We ran PET-OMat-S (machine-learned potential) on GaAlAsSb (space group #156) (-0.8% equibiaxial strain in (0001)) and found that its energy relative to the unstrained structure is 1.416 meV per atom and its mean in-plane stress σ_∥ (positive = tensile) is -1.060 GPa.

We ran rev-vdW-DF2 on an atomically thin sheet of GeSc2Te4 (-2.4% equibiaxial in-plane strain) and found that its energy relative to the unstrained structure is 10.08 meV per atom and its average in-plane stress (tensile positive) is -3.102 N/m.

We ran SevenNet-l3i5 (machine-learned potential) on Pb3HfZr2O9 (space group #156) (+3% biaxial strain in (0001), no Poisson relaxation) and found that its energy relative to the unstrained structure is 23.49 meV per atom and its mean in-plane stress σ_∥ (positive = tensile) is 7.779 GPa.

When SnGe3S4 (space group C2/m) (-3% biaxial strain in the (001) plane, other dimensions held) is calculated with DFT (PBEsol), the energy relative to the unstrained structure is 21.61 meV per atom and the mean in-plane stress σ_∥ (positive = tensile) is -5.599 GPa.

We ran Stillinger-Weber (force field) on Cd4SSe2Te (space group #156) (+1.5% equibiaxial strain in (0001)) and found that its energy relative to the unstrained structure is 3.997 meV per atom and its mean in-plane stress σ_∥ (positive = tensile) is 1.485 GPa.

We ran PET-MAD-S 1.6 (machine-learned potential) on TiNbN2 (space group P4/mmm) (+1% uniaxial strain along [110]) and found that its energy relative to the unstrained structure is 1.529 meV per atom and its uniaxial stress (tension positive) is 4.761 GPa.

We ran PET-OMAD-S (machine-learned potential) on Co3NiSi8 (space group #47) (+2% equibiaxial strain in (001)) and found that its energy relative to the unstrained structure is 9.532 meV per atom and its mean in-plane stress σ_∥ (positive = tensile) is 5.644 GPa.

We ran PET-OMat-S (machine-learned potential) on PtNiSi2 (space group #26) (-1.5% equibiaxial strain in (001)) and found that its energy relative to the unstrained structure is 4.588 meV per atom and its mean in-plane stress σ_∥ (positive = tensile) is -3.646 GPa.

When Y2Re4SiGeC2 (space group #38) (-3.6% equibiaxial strain in (001)) is calculated with MACE-MPA-0 (machine-learned potential), the energy relative to the unstrained structure is 32.06 meV per atom and the mean in-plane stress σ_∥ (positive = tensile) is -9.143 GPa.

We ran MACE-MPA-0 (machine-learned potential) on Ru3IrO8 (space group #12) (+1.5% equibiaxial strain in (001)) and found that its energy relative to the unstrained structure is 3.888 meV per atom and its mean in-plane stress σ_∥ (positive = tensile) is 3.849 GPa.

We ran CHGNet 0.3.0 (machine-learned potential) on CoAuIn4 (space group #166) (-2.4% equibiaxial strain in (10-10)) and found that its energy relative to the unstrained structure is 1.973 meV per atom and its mean in-plane stress σ_∥ (positive = tensile) is -0.566 GPa.

When ordered Cs0.5Rb0.5Cl4 (space group #7) (+1.5% equibiaxial strain in (100)) is calculated with DFT (PBE), the energy relative to the unstrained structure is -0.119 meV per atom and the mean in-plane stress σ_∥ (positive = tensile) is 0.091 GPa.

We ran DFT (PBE) on ordered Hf0.75Zr0.25O2 (space group #115) (+2.4% biaxial strain in (001), no Poisson relaxation) and found that its energy relative to the unstrained structure is 21.85 meV per atom and its mean in-plane stress σ_∥ (positive = tensile) is 12.67 GPa.

We ran SevenNet-l3i5 (machine-learned potential) on In2Ga2AlSb5 (space group #44) (+3% equibiaxial strain in (001)) and found that its energy relative to the unstrained structure is 8.942 meV per atom and its mean in-plane stress σ_∥ (positive = tensile) is 1.460 GPa.

When ordered In0.5Ga0.5P (space group #156) (+3% strain along [11-20], no Poisson relaxation) is calculated with GFN1-xTB (tight binding), the energy relative to the unstrained structure is 7.264 meV per atom and the uniaxial stress (tension positive) is 3.153 GPa.

When AlCu (space group #123) (+2.25% equibiaxial strain in (001)) is calculated with r2SCAN meta-GGA (remark: doubtful), the energy relative to the unstrained structure is 4.879 meV per atom.

We ran rigid-ion Morse (force field) on BaSrTi2O6 (space group I4mm) (+2% uniaxial strain along [100]) (remark: doubtful) and found that its energy relative to the unstrained structure is 3.618 meV per atom and its uniaxial stress (tension positive) is 4.569 GPa.

When alpha-cristobalite silica (-1.2% strain applied along the [100] axis) is calculated with non-SCC DFTB (tight binding), the energy relative to the unstrained structure is 0.436 meV per atom and the uniaxial stress (tension positive) is -0.860 GPa.

We ran MACE-MPA-0 (machine-learned potential) on LuSc2N3 (space group #71) (+2.4% strain along [001], no Poisson relaxation) and found that its energy relative to the unstrained structure is 8.755 meV per atom and its uniaxial stress (tension positive) is 9.459 GPa.

We ran DFT (PBE) on Ba2Zr2N3F3 (space group #99) (-1% equibiaxial strain in (001)) and found that its energy relative to the unstrained structure is 2.228 meV per atom and its mean in-plane stress σ_∥ (positive = tensile) is -1.968 GPa.

When Sn (space group Fm-3m) (-2.4% uniaxial strain along [111]) is calculated with DFT (PBEsol) (remark: doubtful: the k-mesh, or the interpolation on it, may be too coarse), the energy relative to the unstrained structure is -2.601 meV per atom and the uniaxial stress (tension positive) is 0.553 GPa.

We ran PET-OMAD-S (machine-learned potential) on ordered Mo0.5W0.5N (space group #156) (-0.5% equibiaxial strain in (10-10)) and found that its energy relative to the unstrained structure is 0.827 meV per atom and its mean in-plane stress σ_∥ (positive = tensile) is -2.818 GPa.

We ran PET-OMAD-S+D3(BJ) (machine-learned potential) on 2H-tungsten diselenide (space group #194) (+1.6% biaxial strain in (0001), no Poisson relaxation) and found that its energy relative to the unstrained structure is 7.926 meV per atom and its mean in-plane stress σ_∥ (positive = tensile) is 4.059 GPa.

We ran DFT (PBEsol) on hexagonal WO3 (space group P6/mmm) (+2% uniaxial strain along [1-100]) and found that its energy relative to the unstrained structure is 6.449 meV per atom and its uniaxial stress (tension positive) is 7.137 GPa.

We ran Stillinger-Weber (force field) on CdZn6Se3Te4 (space group #160) (+3% equibiaxial strain in (0001)) and found that its energy relative to the unstrained structure is 15.80 meV per atom and its mean in-plane stress σ_∥ (positive = tensile) is 3.025 GPa.

When Ba2TiZrO6 (space group #123) (-1% strain applied along the [100] axis) is calculated with DFT (PBEsol), the energy relative to the unstrained structure is 1.219 meV per atom and the uniaxial stress (tension positive) is -2.675 GPa.

We ran EAM (force field) on Ta2WCo9 (space group #160) (-0.75% strain applied along the [0001] axis) and found that its energy relative to the unstrained structure is 0.547 meV per atom and its uniaxial stress (tension positive) is -1.928 GPa.

We ran PBE+D3(BJ) on In2Ga6Te3Se5 (space group #156) ([1-100]–[0001] shear strain: +3.6%) and found that its energy relative to the unstrained structure is 1.038 meV per atom and its shear stress τ is 0.308 GPa.

We ran PET-OMat-S (machine-learned potential) on HgMnSSe (space group #8) (+1.5% equibiaxial strain in (001)) (remark: doubtful) and found that its energy relative to the unstrained structure is 2.745 meV per atom and its mean in-plane stress σ_∥ (positive = tensile) is 1.119 GPa.

When KLaAu4O8 (space group #82) (-1% equibiaxial strain in (001)) is calculated with SevenNet-0 (machine-learned potential), the energy relative to the unstrained structure is 1.076 meV per atom and the mean in-plane stress σ_∥ (positive = tensile) is -1.174 GPa.

When ordered Hf0.5Zr0.5O2 (space group #59) (+3% strain along [010], no Poisson relaxation) is calculated with DFT (PBE), the energy relative to the unstrained structure is 10.20 meV per atom and the uniaxial stress (tension positive) is 9.554 GPa.

When Mg2SnSiO6 (space group R3) (+1.2% uniaxial strain along [0001]) is calculated with rigid-ion Morse (force field), the energy relative to the unstrained structure is 1.045 meV per atom and the uniaxial stress (tension positive) is 2.686 GPa.